First-principles data

| Formula | Symmetry | System | Functional | Calculated E_gap [eV] |
|---|---|---|---|---|
| As2AlB3N6 | P3m1 | at 2 GPa | PBEsol+D3(BJ) | 0.00 |